Simulation summary

Within DFT (LDA), Zn2CsBO3Cl2 (R32) is found to have a computed band gap of 3.75 eV. Experimentally, bulk Sr2Nb2O7 (layered perovskite, Cmc21) has a band gap of 3.9 eV. A (110)-oriented surface of strontium pyroniobate (Sr2Nb2O7) (C2/m) (film thickness 11.2 Å) was studied in DFT-HSE06, where its computed band gap equals 5.69 eV. Within DFT-HSE06, a (001) slab of Al2Ni2Co (film thickness ~7 Å, plane indexed on the ordered lattice, Pt replacing the outermost Ni atoms) is found to have a computed band gap of 0.00 eV. A two-dimensional (2D) nanosheet of HfSSe (C2/c) (1 ML) was studied in rMS-RPBEl, where its computed band gap equals 1.05 eV. Within DFT-HSE06, a (010) slab of SnNi2Y2 (thickness ≈ 11 Å, Au substituted for the outermost Ni) is found to have a computed band gap of 0.00 eV. A (110)-oriented surface of MoW2Ta (F-43m) (film thickness 4.5 Å) was studied in rev-vdW-DF2, where its computed band gap equals 0.00 eV. Within WC, a (100)-oriented surface of PdCs2H4 (P4_2/mnm) (film thickness 6.1 Å) is found to have a computed band gap of 3.45 eV. A (0001)-oriented surface of Al4Rh3 (R-3m) (film thickness 20.2 Å) was studied in HSE12+SOC, where its computed band gap equals 0.00 eV. SnAg2MgSe4 (I-42m) was studied in HSE12s, where its computed band gap equals 1.19 eV. Within DFT-HSE06, a (100)-oriented surface of Sn5SSe4 (C2/m) (film thickness 6.0 Å) is found to have a computed band gap of 1.09 eV. Pt2HfS3Se3 (Cm) was studied in r²SCAN+D3(BJ), where its computed band gap equals 0.87 eV. Within DFT-HSE06, a (100)-oriented surface of distrontium cerate (Sr2CeO4) (Pbam) (film thickness 9.1 Å) is found to have a computed band gap of 3.19 eV. A two-dimensional (2D) nanosheet of VTi2HfSe8 (P2/m) (2-layer stack) was studied in DFT-r2SCAN, where its computed band gap equals 0.00 eV. Within DFT-HSE06, a (100)-oriented surface of BaRbBr3 (Pmmn) (film thickness 12.2 Å) is found to have a computed band gap of 5.04 eV. Ca5Ba4Se3Te6 (C2) was studied in r²SCAN0, where its computed band gap equals 3.20 eV. A (100)-oriented surface of NiPdFe2 (I4/mmm) (film thickness 7.2 Å) was studied in DFT-HSE06, where its computed band gap equals 0.00 eV. Within DFT-HSE06, MnSrF6 (R-3m) is found to have a computed band gap of 5.13 eV. Within rVV10, Ni5SiSe2 (I4/mmm) is found to have a computed band gap of 0.00 eV. AuLa5 (P4/mmm) was studied in optPBE-vdW, where its computed band gap equals 0.00 eV. Within HISS, InGa2Al2P5 (Cm) is found to have a computed band gap of 2.50 eV. Within DFT-r2SCAN, a (100)-oriented surface of TiWSiGe3 (C2) (film thickness 8.4 Å) is found to have a computed band gap of 0.00 eV. A (100)-oriented surface of SnPb4Se5 (Immm) (film thickness 8.6 Å) was studied in DFT-HSE06, where its computed band gap equals 1.48 eV. Within DFT (LDA), SnTa (P2_13) is found to have a computed band gap of 0.00 eV. Within DFT (LDA), Zn2Na2RbCsS4 (C2) is found to have a computed band gap of 2.07 eV. BaSr2Zr2PbO9 (P3m1) was studied in DFT-HSE06, where its computed band gap equals 4.82 eV. A (100) slab of CuSrO2 (thickness ≈ 9 Å, Ni substituted for the outermost Cu) was studied in DFT-HSE06, where its computed band gap equals 0.00 eV. BiBaS2F (P4/nmm) was studied in HISS+SOC, where its computed band gap equals 0.94 eV. VCsSSe2 (P-1) was studied in HSE12, where its computed band gap equals 1.16 eV. Within DFT-HSE06, a (100)-oriented surface of GaRh3 (Pmmn) (film thickness 4.4 Å) is found to have a computed band gap of 0.00 eV. Within vdW-DF-C09, a (001)-oriented surface of VCs2F4 (I4/mmm) (film thickness 7.3 Å) (remark: not the ground state; doubtful) is found to have a computed band gap of 0.62 eV. Cu4MgP2 (C2/m) was studied in SOGGA, where its computed band gap equals 0.00 eV. A (001)-oriented surface of CuPd8Ge2 (Immm) (film thickness 11.5 Å) was studied in DFT-PBEsol, where its computed band gap equals 0.00 eV.